DFT results

hexagonal Cs6SiS4 (space group P63mc, #186) by r2SCAN+rVV10 (remark: the magnetic order is undecided) => maximum on-site magnetic moment 0.07 Bohr magnetons, J_s 0.04 T, absolute spin polarisation at the Fermi level 40 %